First-principles data

[GGA-PBE] Mn2Co4SnSb [I41/amd]: mean atomic volume = 13.5 Å3/atom
[r2SCAN meta-GGA] tetragonal Mo5LiAs4 [No. 82]: mean atomic volume = 16.0 Å3/atom
[r2SCAN meta-GGA] orthorhombic AlLuF6 [No. 74]: E_form = -4.07 eV/atom
[GGA-PBE] inverse Heusler RhFe2Ge: mean atomic volume = 12.9 Å3/atom